DFT results

an orthorhombic (Pca2_1) HfO$_2$(001) ferroelectric capacitor with Ti-terminated TiN(111) electrodes at zero bias (8 cation planes thick, rock-salt TiN strained to fit the film, abrupt single-domain model, polarization counted from cubic fluorite, with 1/2 O removed and 1/2 F added for each outermost cation at its top interface, polarized toward the top interface, at the interface that the polarization points toward) was studied in r²SCAN+rVV10 (remark: not checked against measurements), where its distance between the film's outermost cation plane and the first electrode plane equals 2.60 angstrom, its corrugation of the electrode plane nearest the film equals 0.16 angstrom, its areal charge density σ of the nearer electrode half from Bader analysis equals 4.05 e/nm², its mean Bader charge on the outermost fluorine atoms of the film equals -0.82 e, its mean Bader charge on the outermost oxygen atoms of the film equals -1.42 e and its maximum height of the film's F atoms above its outermost cation plane equals 0.52 angstrom.